{"compound": "La,P-codoped polar orthorhombic Hf0.5Zr0.5O2 (Pca2₁) with 3.12% La and 3.12% P on the cation sites", "system": "stress-free, single Hf15Zr15LaPO64 special quasirandom structure, lowest-barrier path found without constraints for polarization reversal in 32 formula units", "method": "DFT (r2SCAN)", "remark": "not checked against measurements; its saddle is one of uniform reversal", "ferroelectric switching energy barrier [meV per formula unit]": 31.1}
{"compound": "vacancy-compensated Mg-doped wurtzite GaN (Mg on 18.8% of cation sites, vacancies on 6.25% of N sites)", "system": "cell relaxed to zero stress, single Ga39Mg9N45 SQS, all units switched together via the layered hexagonal phase", "method": "HSE06 on r2SCAN+rVV10 geometries", "remark": "not checked against measurements; a structure wasn't relaxed in its final electronic state; a structure has almost no gap, so the k-mesh may be too coarse", "ferroelectric switching energy barrier [meV per formula unit]": 341.0}
{"compound": "wurtzite Al0.67Sc0.33N with Y on 16.7% of the cation sites", "system": "(0001) film at -2% biaxial strain, one quasi-random Al24Sc16Y8N48 cell, lowest unconstrained path found for polarization reversal in 48 formula units", "method": "HSE06 on r2SCAN+rVV10 geometries", "remark": "not checked against measurements", "ferroelectric switching energy barrier [meV per formula unit]": 51.3}
{"compound": "polar orthorhombic (Pca21) Hf0.5Zr0.5O2 with Zn on 3.12% of the cation sites and compensating vacancies on 1.56% of the O sites", "system": "(111) film at -2% biaxial strain, one quasi-random Zr16Hf15ZnO63 cell, uniform polarization reversal with oxygen crossing the cation planes, through Pbcm", "method": "DFT (PBEsol)", "remark": "not checked against measurements", "ferroelectric switching energy barrier [meV per formula unit]": 131.3, "ΔE between final and initial polarization states, E_final − E_initial, with dopants kept on their original sites [meV per formula unit]": 1.2, "spontaneous polarization Ps (half the switched charge along c) [μC/cm2]": 64.6}
{"compound": "wurtzite Zn0.67Mg0.33O with 4.17% of the anions replaced by Se", "system": "stress-free, single Zn32Mg16O46Se2 special quasirandom structure, lowest-barrier path found without constraints for polarization reversal in 48 formula units", "method": "DFT (LDA)", "remark": "not checked against measurements", "ferroelectric switching energy barrier [meV per formula unit]": 56.5}
{"compound": "N,F-codoped polar orthorhombic HfO2 (Pca2_1) with N on 3.12% and F on 3.12% of the anion sites", "system": "mechanically free, Hf32O60N2F2 cell, homogeneous polarization reversal along the pathway through the tetragonal polymorph", "method": "DFT (LDA)", "remark": "not checked against measurements; the tetragonal structure is distorted", "ferroelectric switching energy barrier [meV per formula unit]": 81.7, "ΔE between final and initial polarization states, E_final − E_initial, with dopants kept on their original sites [meV per formula unit]": -0.1, "spontaneous polarization Ps (half the switched charge along c) [μC/cm2]": 53.7}
{"compound": "Sr,Nb-codoped polar orthorhombic Hf0.5Zr0.5O2 (Pca2₁) with 6.25% Sr and 12.5% Nb on the cation sites", "system": "0 GPa, one Hf13Zr13Nb4Sr2O64 quasirandom supercell, spatially uniform +P to −P switching, cross-plane oxygen motion through Pbcm", "method": "DFT (r2SCAN)", "remark": "not checked against measurements", "ferroelectric switching energy barrier [meV per formula unit]": 134.0, "ΔE between final and initial polarization states, E_final − E_initial, with dopants kept on their original sites [meV per formula unit]": 0.7, "spontaneous polarization Ps (half the switched charge along c) [μC/cm2]": 73.9}
{"compound": "wurtzite AlN with Zn on 8.33% of the cation sites and Zr on 8.33% of the cation sites", "system": "(0001) film at -1% biaxial strain, one quasi-random Al40Zn4Zr4N48 cell, lowest unconstrained path found for polarization reversal in 48 formula units", "method": "DFT (PBEsol)", "remark": "not checked against measurements", "ferroelectric switching energy barrier [meV per formula unit]": 85.0}
{"compound": "wurtzite AlN with Mg on 8.33% of the cation sites and Si on 8.33% of the cation sites", "system": "(0001) film at -3% biaxial strain, one quasi-random Al40Mg4Si4N48 cell, lowest unconstrained path found for polarization reversal in 48 formula units", "method": "DFT (LDA)", "remark": "not checked against measurements", "ferroelectric switching energy barrier [meV per formula unit]": 95.1}
{"compound": "Ce-alloyed polar Pca2₁ Hf0.5Zr0.5O2 with Ce on 12.5% of cation sites", "system": "Hf14Zr14Ce4O64 SQS (one configuration), (001) film strained biaxially by 0%, collective polarization reversal, anions crossing the cation planes, Pbcm-mediated", "method": "DFT (r2SCAN)", "remark": "not checked against measurements", "ferroelectric switching energy barrier [meV per formula unit]": 160.4, "ΔE between final and initial polarization states, E_final − E_initial, with dopants kept on their original sites [meV per formula unit]": 0.1, "spontaneous polarization Ps (half the switched charge along c) [μC/cm2]": 72.4}
{"compound": "Pca2₁ ZrO2 with 6.25% Ga on cation sites, compensated by vacancies on 1.56% of O sites", "system": "film orientation (001), biaxial strain -3%, one Zr30Ga2O63 SQS, switching path: uniform, via tetragonal", "method": "DFT (LDA)", "remark": "not checked against measurements", "ferroelectric switching energy barrier [meV per formula unit]": 51.2, "ΔE between final and initial polarization states, E_final − E_initial, with dopants kept on their original sites [meV per formula unit]": 42.4, "spontaneous polarization Ps (half the switched charge along c) [μC/cm2]": 53.8}
{"compound": "polar orthorhombic (Pca21) ZrO2 with Nb on 6.25% of the cation sites and N on 3.12% of the anion sites", "system": "stress-free, one quasi-random Zr30Nb2O62N2 cell, lowest unconstrained path found for polarization reversal in 32 formula units", "method": "DFT (PBEsol)", "remark": "not checked against measurements; its saddle is one of uniform reversal", "ferroelectric switching energy barrier [meV per formula unit]": 36.3}
{"compound": "wurtzite ZnS with Ca on 16.7% of the cation sites", "system": "stress-free, one quasi-random Zn40Ca8S48 cell, lowest unconstrained path found for polarization reversal in 48 formula units", "method": "r2SCAN+rVV10", "remark": "not checked against measurements", "ferroelectric switching energy barrier [meV per formula unit]": 61.2}
{"compound": "wurtzite AlN with Ca on 16.7% of the cation sites and Hf on 16.7% of the cation sites", "system": "(0001) film at +2% biaxial strain, one quasi-random Al32Ca8Hf8N48 cell, lowest unconstrained path found for polarization reversal in 48 formula units", "method": "r2SCAN+rVV10", "remark": "not checked against measurements", "ferroelectric switching energy barrier [meV per formula unit]": 41.1}
{"compound": "Pca2₁ HfO2 with 12.5% Sc on cation sites, compensated by vacancies on 3.12% of O sites", "system": "film orientation (001), biaxial strain 0%, one Hf28Sc4O62 SQS, switching path: uniform, via tetragonal", "method": "HSE06 on r2SCAN+rVV10 geometries", "remark": "not checked against measurements; the tetragonal structure is distorted", "ferroelectric switching energy barrier [meV per formula unit]": 56.8}
{"compound": "ZrO2 in the polar orthorhombic Pca2_1 phase", "system": "(101)-oriented film under 0% epitaxial (biaxial) strain, coherent polarization switching through the tetragonal phase", "method": "DFT (r2SCAN)", "remark": "not checked against measurements", "ferroelectric switching energy barrier [meV per formula unit]": 42.0, "spontaneous polarization Ps (half the switched charge along c) [μC/cm2]": 51.7}